crystal  theory  remark  result
a-Se-S-Ge-Te (18 at.% S, 16 at.% Ge and 11 at.% Te, balance Se)  r2SCAN+rVV10  a learned potential made the glass  density 4.064 g/cm³; Young's modulus 14.0 GPa; mean coordination 2.33; mean bond length 2.369 Å; formation energy -0.0616 eV/atom
a-Se-As-S (22 at.% As and 21 at.% S, balance Se)  r²SCAN  a learned potential made the glass  static dielectric constant 8.74
Ni-Pt-Cu-P metallic glass (29 at.% Pt, 9 at.% Cu and 9 at.% P, balance Ni)  r²SCAN  a learned potential made the glass  density 12.90 g/cm³; mean coordination 11.8; mean bond length 2.563 Å
amorphous Si61Ba39 oxynitride with 36% N  r2SCAN with HSE06's shift  a learned potential made the glass  calculated Tauc gap 4.36 eV; refractive index at 633 nm 1.801
amorphous lanthanum zirconium aluminum oxide (Zr/(La+Zr+Al) = 0.19, Al/(La+Zr+Al) = 0.06)  r2SCAN with HSE06's shift  a learned potential made the glass  calculated Tauc gap 5.15 eV; refractive index at 633 nm 2.089
amorphous lanthanum silicon zirconium oxide (Si/(La+Si+Zr) = 0.28, Zr/(La+Si+Zr) = 0.08)  r2SCAN+rVV10  a learned potential made the glass  density 5.442 g/cm³; Young's modulus 79.3 GPa; mean coordination of the cations 6.16; mean bond length 2.316 Å; formation energy -3.57 eV/atom
a-SiAlON (23.8 at.% Si, 12.3 at.% Al, 59.4 at.% O and 4.5 at.% N)  r2SCAN+rVV10  a learned potential made the glass  density 2.514 g/cm³; Young's modulus 95.3 GPa; mean coordination of the cations 4.09; mean bond length 1.690 Å; formation energy -2.86 eV/atom
amorphous indium tin silicon oxide (Sn/(In+Sn+Si) = 0.39, Si/(In+Sn+Si) = 0.2)  r²SCAN  a learned potential made the glass  static dielectric constant 13.0
amorphous aluminum silicon oxide (Si/(Al+Si) = 0.33)  r2SCAN with HSE06's shift  a learned potential made the glass  calculated Tauc gap 5.97 eV; refractive index at 633 nm 1.606
a-Ge-Se-Te-S (24 at.% Se, 17 at.% Te and 9 at.% S, balance Ge)  r2SCAN+rVV10  a learned potential made the glass  density 4.883 g/cm³; Young's modulus 31.9 GPa; mean coordination 3.01; mean bond length 2.528 Å; formation energy -0.0616 eV/atom
a-ZrSrLaON (22.5 at.% Zr, 14.3 at.% Sr, 6.5 at.% La, 32.4 at.% O and 24.4 at.% N)  r²SCAN  a learned potential made the glass  static dielectric constant 22.4
a-Se-Ge-Si (26 at.% Ge and 19 at.% Si, balance Se)  r2SCAN with HSE06's shift  a learned potential made the glass  refractive index at 1550 nm 2.764